AmP (Fm-3m) was studied in r2SCAN, where its density of states N(E) averaged over approximately E<sub>F</sub> ± 0.4 eV equals 2.062 states/eV per atom, its spin polarization near the Fermi level equals 96.01 %, its Voigt–Reuss–Hill shear modulus equals 48.49 GPa, its Hill Young's modulus E<sub>H</sub> equals 118.2 GPa, its C<sub>11</sub> equals 179.8 GPa and its C<sub>12</sub> equals 15.09 GPa.
Co3NiSiGe (Pmn21) was studied in HSE06 (remark: doubtful: it includes the strain energy of another functional's geometry), where its enthalpy of formation equals -0.2 eV per atom.
Within HSE06, AgBiOSe (P4/nmm) is found to have a computed lowest direct band-gap energy E<sub>dir</sub> of 1.320 eV.
Within HSE06, Cl-site S (S<sub>Cl</sub>) in BiCl<sub>6</sub>Cs<sub>2</sub>Na (Fm-3m) (1 in 18) (remark: doubtful: the cell's symmetry or starting geometry may have kept it from a lower structure) is found to have a computed E<sub>LUMO</sub> − E<sub>HOMO</sub> of 0.000 eV.
Within PBEsol, AsCdCs<sub>2</sub>H(010) (P2<sub>1</sub>/m) (6.7 Å film) is found to have a computed lowest direct band-gap energy E<sub>dir</sub> of 0.826 eV.
ScTe(110) (P4/nmm) (5.6 Å film) was studied in PET-OMAD-S (machine-learned potential) (remark: doubtful), where its surface energy per unit area equals 0.3 J/m^2.
InPt<sub>3</sub>(0001) (P6<sub>3</sub>/mmc) (4.6 Å film) was studied in PET-OMAD-S (machine-learned potential), where its surface energy per unit area equals 1.3 J/m^2.
Within PBEsol, a neutral Ir vacancy (site 2 of 2) in Ir3Pt (I4/mmm) (32-atom cell, Pt-rich) is found to have a ΔE<sub>f</sub> of 1.4 eV.
Within B1WC, Sr2Pb4O4Br3Cl (P1) is found to have a computed energy gap of 3.4 eV.
Within HISS, a (100)-oriented film of Al<sub>3</sub>O<sub>6</sub>Y (about 10 Å thick (on the ordered crystal's own axes), with In for the outermost Al) (remark: doubtful: the cells may differ in a second way, such as a distortion that only some of them made, so their differences needn't come from the stated change) is found to have a computed energy gap of 3.7 eV.
Ge-site Zn (Zn<sub>Ge</sub>) (4-fold site) in Ge<sub>2</sub>IrTi<sub>2</sub> (C2/m) (1 in 12) was studied in r²SCAN+D3(BJ)-ATM, where its energy of substitution equals 0.4 eV.
La-site Ba (Ba<sub>La</sub>) in AuLa<sub>2</sub>Ni<sub>2</sub> (Cmmm) (12.5% Ba) was studied in r2SCAN, where its unit-cell edge length a equals 4.003 angstrom, its b equals 13.95 angstrom, its unit cell dimension c equals 3.909 angstrom, its average nearest-neighbor distance at the 10-coordinate dopant site equals 3.250 angstrom and its change in cell volume per atom equals 1.831 %.